DFT-r2SCAN gives monoclinic Cu5Rh (space group P2/m) an E_f of 0.02 eV/atom. MACE-MPA-0 (machine-learned potential) predicts that cubic Zn4Pt4RhIr3Mg4 (space group P-43m) has an E_f of -0.50 eV/atom. DFT-r2SCAN gives tetragonal ZnBa3N2O (space group P4/mmm) an E_f of -1.25 eV/atom. DFT-HSE06 predicts that orthorhombic SnCdCu2S4 (space group Pmm2) (remark: doubtful: it includes the strain energy of another functional's geometry) has an E_f of -0.46 eV/atom. DFT-PBEsol gives Eu2Pt6Si (space group C2/m) an E_f of -0.88 eV/atom. r2SCAN-L predicts that orthorhombic Ti3ScSi2 (space group Fmm2) (remark: doubtful: it includes the strain energy of another functional's geometry) has an E_f of -0.57 eV/atom. PET-MAD-S 1.6 (machine-learned potential) gives orthorhombic B4AlP3Sb2 (space group Imm2) an E_f of -0.03 eV/atom. SG4 gives orthorhombic Ir6TiHf3 (space group Amm2) an E_f of -0.63 eV/atom. PET-OMat-S (machine-learned potential) predicts that orthorhombic Fe3Ni4Co (space group Cmm2) has an E_f of -0.02 eV/atom. MACE-MPA-0 (machine-learned potential) gives rhombohedral Zn7S5SeTe (space group R3m) an E_f of -0.43 eV/atom. r2SCAN+rVV10 gives triclinic C22H24O4 (space group P-1) (remark: doubtful: the cell isn't fully relaxed) an E_f of -0.18 eV/atom. r2SCAN+D3(BJ) predicts that trigonal BiHBrI (space group P3m1) has an E_f of -0.40 eV/atom. DFT (LDA) predicts that trigonal In6N3PAs2 (space group P3m1) (remark: doubtful: it includes the strain energy of another functional's geometry) has an E_f of -0.07 eV/atom. DFT-PBEsol gives monoclinic Ga3Te4 (space group C2/m) an E_f of -0.19 eV/atom. DFT-HSE06 predicts that InGa6P7 (space group R3) has an E_f of -0.48 eV/atom. DFT-HSE06 predicts that tetragonal Y2Ba2Ge2O (space group I4/mmm) (remark: doubtful: it includes the strain energy of another functional's geometry) has an E_f of -1.51 eV/atom.